Simulation summary

At the HSE06 level, a Mg-on-Si substitution in 3C-silicon carbide (N↑ − N↓ equivalent to 3 μB at q = +1 and 2 μB at q = 0) (remark: such barriers missed their lab check, and real ones can be far lower) shows a Marcus barrier for conduction-band electron capture by the +1 charge state of 1.54 eV and a nonradiative hole capture barrier in the Marcus approximation, charge state 0 before capture of 0.02 eV.

According to r2SCAN, an O atom (bonded to 1 Ga and 2 Zn; 3.54 Å from the defect) at interstitial H (charge -1; as a hydroxyl; nearest metals Ga at 2.4 Å, Ga at 2.6 Å, Zn at 2.7 Å, Ga at 2.8 Å and Ga at 2.8 Å) in non-crystalline Ga-Zn oxide of metal composition Ga:Zn = 1:1 (remark: not checked against measurements; a learned potential made the glass; metals trap two of the electrons; without the cell's charged background, about 0.2 eV higher per unit of positive charge; with the core hole its sign may differ) has an O 1s BE shift (initial state only) vs. mean O BE of the defect-free film of -0.08 eV and a defect-induced initial-state shift in the O 1s binding energy of the same atom of 0.31 eV.

According to RPBE on rescaled r²SCAN geometries, an extra H atom in amorphous W36Si14N50 (in one cell, at the most stable site, with nearby atoms N 1.03, Si 2.23, W 2.63 Å away, without zero-point energy) (remark: not checked against measurements; a learned potential made the glass) has a solution energy E_sol at the lowest-energy site (per atom, referenced to H2 gas) of -0.23 eV.

According to HSE06, an In–N defect pair (In_{Hf}–N_{O}) in monoclinic hafnium oxide (P21/c, #14) (charge +3, spin 1/2, on the O site with 3 Hf at a mean 2.08 Å, about C1 symmetry, nucleus: Hf with 7 O at 2.02 to 2.24 Å and 1 N at 2.58 Å, 2.58 Å from the atom with the most spin) (remark: the isotropic part lacks core polarization) has an A_iso(¹⁷⁷Hf) of 14.9 MHz and an axial part (A∥ − A_iso)/2 of the ¹⁷⁷Hf hyperfine tensor of 1.04 MHz.

According to HSE06, a C–La defect pair (C_{Al}–La_{Al}) in sapphire (alumina) (charge -2, spin 1/2, about C1 symmetry, nucleus: O with 4 Al at 1.84 to 1.99 Å, 2.37 Å from the atom with the most spin) has a l = 1 component of the spin population in the atom's PAW sphere of 0.026 electrons.

According to r²SCAN+rVV10//rev-vdW-DF2, NH3* → NH2* + H* on Ir(111) precovered with 7.8 CO/nm² (slab cell with a surface area of 1.03 nm²) (remark: the same calculation in rev-vdW-DF2 missed its lab check on clean surfaces' barriers; the layer rearranges into a higher form than its reference, and a lower one may exist) has a transition-state energy relative to the adsorbed reactant of 1.50 eV, an Ea,rev (from separately adsorbed products) of 1.14 eV, a transition-state level on the energy profile, with the gas-phase reactant as zero of 0.37 eV and a coverage-induced shift of the transition-state energy from its clean-surface value, both relative to the gas phase of 0.44 eV.

According to r2SCAN, Cr in an interstitial position in ordered ZnSe0.25S0.75 (P-43m, #215) (ordered alloy) has a net atomic charge of Cr from Bader analysis, defect charge state +3 of 1.33 e, a net atomic charge of Cr from Bader analysis, defect charge state +2 of 1.16 e, a net atomic charge of Cr from Bader analysis, defect charge state +1 of 0.85 e and a net atomic charge of Cr from Bader analysis, defect charge state 0 of 0.79 e.

At the r²SCAN on HSE06 geometries level, a Li–S defect pair (Li_{Ga}–S_{N}) in gallium nitride (charge 0, spin 1/2, about Cs symmetry, nucleus: N with 4 Ga at 1.94 to 1.96 Å, 3.0 Å from the atom with the most spin, mean of 2 alike) shows an e²Qq/h (¹⁴N) of 0.19 MHz and a Voronoi spin population of the atom of 0.048 electrons.

According to r²SCAN+rVV10, lone Zr atom on a substrate-free pristine 1T-PtS2 single layer (remark: not checked against measurements; may not be converged; a trap on the path costs more to leave) has a trans-sheet penetration energy barrier measured from the as-landed position of 0.45 eV.

At the HSE06 at r²SCAN's lattice level, a B–Ga defect pair (B_{Mg}–Ga_{Mg}) in magnesium oxide (charge 0, Cs symmetry, local vibrational mode: the 2nd highest of 3) (remark: its lab check passed, but had no case like this) shows a harmonic frequency ω of 1103 cm⁻¹.

According to r2SCAN, an In atom (bonded to 5 O; 3.97 Å from the defect) at an O vacancy holding one H (charge -1; as H on metal; the missing O was bonded to 1 In, 2 Ga and 1 Zn; nearest metals Ga at 1.6 Å, Ga at 1.6 Å, Zn at 2.1 Å, In at 2.1 Å and In at 3.7 Å) in amorphous In-Ga-Zn oxide (In:Ga:Zn = 2:1:1) (remark: not checked against measurements; a learned potential made the glass; it may ionize in a larger cell; metals trap two of the electrons, and in HSE06 such forms are almost never as stable as charge +1; without the cell's charged background, about 0.2 eV higher per unit of positive charge; with the core hole its sign may differ) has an In 1s BE shift (initial state only) vs. mean In BE of the defect-free film of 0.17 eV and a defect-induced initial-state shift in the In 1s binding energy of the same atom of -0.06 eV.

According to rev-vdW-DF2//r²SCAN+rVV10, the reaction AsH2C(CH3)3(g) + CH3* → AsHC(CH3)3* + CH4(g) (exchange with a surface group; the molecule's H atom bonds to the surface group's C atom, and the rest of the molecule stays on the surface) at a surface In atom on InSb (110) surface, otherwise clean (next to an H-covered Sb atom, in-plane cell area 1.80 nm²) (remark: not checked against measurements) has an E_ads before reaction (negative = bound) of -0.75 eV, a ΔE_rxn from the separated reactants to the separated products of -1.00 eV, a reaction energy from separated reactants to adsorbed products, before desorption of -1.17 eV and a desorption energy E_des (gaseous product) of 0.17 eV.

According to r²SCAN on HSE06 geometries, a Re-on-Ga substitution in IGZO (P2/m, #10) (Ga and Zn ordered in rows, charge +1, spin 3/2, about C1 symmetry, nucleus: Ga with 4 O at 1.88 to 1.92 Å, 3.18 Å from the atom with the most spin) (remark: the isotropic part lacks core polarization; in a test radical the isotropic part was over 25% off the all-electron value) has an isotropic hf interaction constant a of ⁶⁹Ga of 63.7 MHz and an axial hyperfine coupling constant b of ⁶⁹Ga (with A∥ = a + 2b) of 1.69 MHz.

According to HSE06, an Ag–S defect pair (Ag_{Zn}–S_{O}) in zinc oxide (charge 0, spin 1/2, about C3v symmetry, nucleus: Zn with 3 O at 1.95 to 1.96 Å and 1 S at 2.27 Å, 3.78 Å from the atom with the most spin, mean of 3 alike) has a zinc-67 nuclear quadrupole coupling constant (NQCC) of 13.1 MHz, a quadrupolar asymmetry parameter ηQ of 0.56, a Voronoi spin population of the atom of 0.008 electrons, a l = 0 projected spin population in the atom's PAW sphere of -0.001 electrons and a Nd↑ − Nd↓ in the atom's PAW sphere of 0.005 electrons.

At the r2SCAN level, Ti substituting for Sc at the coincidence interface of Al3Sc(111) with O-terminated α-quartz SiO2(0001) (substituting for Sc 0.6 Å from the interface plane, one solute atom per 0.87 nm², matched at 3:4 surface cells, rotated by 30°, SiO2 strained by 1.7% and 1.7%) (remark: not checked against measurements; an idealized interface, with no sites tried inside the SiO2; the partner has distorted; a lower structure may exist) shows an energy change on moving the solute from a substitutional site in bulk Al3Sc to the segregation site of 0.99 eV.

At the DD-RSH-CAM level, Mo on Al's site in Al2SbAs (P-4m2) (an ordered alloy) shows a max. stable charge state q of 1 e.

According to HSE06, a Ge atom (bonded to 3 Ge at 2.48 to 2.50 Å; 0.0 Å from the defect's centre; 0.5 Å into the Ge from the interface) at a Ge dangling bond (backed by three Ge) (charge -1; 0.5 Å into the Ge from the interface) in a stack of GeO2 film on the Ge(111) substrate (remark: one small model of the interface) has an IAO-derived net atomic charge q(Ge) in the ground state of -0.07 e.

At the HSE06-D3(BJ)//r²SCAN+rVV10 level, the etch step (*O)3SiF + HF(g) + HF(g) → (*O)2SiF2 + *OH + HF(g) (HF breaking the Si-O back bond, with a second HF as the proton's relay) on amorphous SiO2 with 4.1 F per nm² (at the Si that starts bonded to F at 1.56, O at 1.61, O at 1.62 and O at 1.64 Å, whose 1.64 Å bond breaks, 1.45 nm² cell) (remark: r2SCAN+rVV10 missed its lab check on barriers; one patch of a glass that a learned potential made; one site of one small amorphous model; the surface is metastable, as it has a lower form) shows an Ea (from the adsorbed state) of 0.99 eV, a relative TS energy (separated reactants = 0) of 0.35 eV, a transition-state energy relative to the adsorbed products of 1.87 eV and an overall barrier height (greatest energy of any state above any preceding one, desorption steps included) of 0.99 eV.

According to r2SCAN, an In atom (bonded to 5 O; 3.48 Å from the defect) at an O vacancy holding two H (charge 0; as two H on metals; the missing O was bonded to 2 In and 1 Ga; nearest metals In at 1.8 Å, Ga at 2.0 Å, In at 2.9 Å, Zn at 3.1 Å and In at 3.3 Å) in In-Ga-Zn oxide (amorphous, 3:1:1 metal atomic ratio) (remark: such values missed their lab check, which had only other elements; a learned potential made the glass; includes a lasting rearrangement of the glass) has a quadrupole coupling constant C_Q of ¹¹⁵In of -208 MHz and a ηQ of 0.72.

At the DLPNO-CCSD(T)/CBS//B3LYP-D4 plus ωB97M-V/SMD solvation level, the aqueous cleavage of the Si-O bond of Si(OH)2-O in the ring Si(OH)2O(SiH2O) (a cluster model of strained SiO2) by two HF (reactants plus 3 explicit H2O, preformed etchant complex conc. 1 M, associative mechanism) (remark: this method missed its lab check; in ωB97M-V/SMD it lies below a neighboring minimum, so is no barrier from that side) shows a ΔG(TS2, Si–O cleavage + 3 H transfers) vs. separated reactants at 25 °C of -6.2 kJ mol⁻¹.

According to PBEsol on HSE06 geometries, an Al–Al defect pair (Al_{Y}–Al_{Y}) in cubic yttrium oxide (Ia-3, #206) (charge -1, spin 1/2, on the Y site with 6 O at a mean 2.28 Å and the Y site with 6 O at a mean 2.28 Å, about C1 symmetry, nucleus: Al with 4 O at 1.81 to 1.89 Å, part of the defect, 6.27 Å from the atom with the most spin) (remark: the isotropic part lacks core polarization) has a ²⁷Al isotropic hyperfine coupling constant of 1.52 MHz and an axial part b of the aluminum-27 hyperfine interaction (A∥ = A_iso + 2b) of 0.05 MHz.

According to DD-PBE0, F on O's site in amorphous In-Ga-Zn oxide (In:Ga:Zn = 3:2:1) (at an O site originally bonded to Ga at 1.98 Å, Ga at 2.11 Å, In at 2.12 Å, In at 2.19 Å) (remark: a learned potential made the glass; not checked against measurements; one site in one model) has a Fermi level, counted upwards from the conduction band minimum, at which the ion takes two electrons and parts into a neutral O vacancy and a distant ion (charge +1) of 0.22 eV.

At the r2SCAN level, GaN (P63mc) with Sc on 2.78% of the Ga sites (1.2×10²¹ cm⁻³) (periodic array of neutral dopants, at the undoped r2SCAN lattice, no spin-orbit coupling) (remark: not checked against measurements) shows a ΔEV on doping (host-core aligned) of -0.050 eV, a remaining spectral weight at the top of the valence band of 97 %, a Sc contribution to the valence band maximum of 0.8 %, a dopant-induced CB edge shift (host-core reference) of 0.060 eV, a fraction of spectral weight preserved at the conduction band edge of 98 % and a Sc-projected weight of the conduction-band edge of 0.4 %.

At the PBEsol level, the band of the antisymmetric Mo-N stretch of NH bonded to two Mo and N (mixed with the skeletal bend at NH bonded to two Mo and N; Mo-N stretch of NH2 bonded to Mo and N; one mode per cell) at the reacting site after the step N2H4 → NHNH2* + H* (N2H4 dissociates at a bond to H) on Mo(110) with no preadsorbed species (1.1 nm² per periodic cell) (remark: such values missed their lab check in r2SCAN+rVV10; the product may have lower forms) shows a harmonic frequency ω of 390 cm⁻¹.